DFT results

RPA@r2SCAN run on InB4PSbAs3 (P1) finished: energy of mixing from InB4PSb4 and InB4PAs4 in the I-4 structure = 20.03 meV/atom
r2SCAN+D3(BJ) run on monoclinic strontium vanadium oxide (SrV2O6) (C2/m, #12), biaxially strained by +2.4% in the (010) plane, cell otherwise fixed finished: energy relative to the unstrained cell = 5.497 meV/atom, mean in-plane stress, positive in tension = 2.370 GPa
EV93 run on cubic Sr4H5F3 (P-43m, #215) finished: hole mass (harmonic mean over directions) = 1.390 m_e
WC run on tetragonal Ru-Au compound RuAu (P4/nmm, #129), lattice fixed to that of NiAu finished: density of states within about 0.2 eV of the Fermi level = 0.907 states/eV per atom, mean Fermi velocity = 3.728 10⁵ m/s
HSE12s run on C15 ScNi2 finished: density of states within about 0.2 eV of the Fermi level = 0.516 states/eV per atom
HSE06+D3(BJ) run on monoclinic TiPt2S2Se4 (Cm, #8) finished: computed band gap = 0.95 eV
r²SCAN run on Cs3RbS2 (P-4m2) finished: static dielectric constant = 6.7
HSE run on wurtzite MgTe (P6_3mc, #186), -3% strain along the [11-20] axis, no transverse cell relaxation finished: computed smallest direct gap = 3.347 eV, energy relative to the unstrained cell = 5.546 meV/atom, uniaxial stress, positive in tension = -1.761 GPa; vs experiment: unstrained MgTe (β, wurtzite, P63mc): band gap 3.49 eV (direct)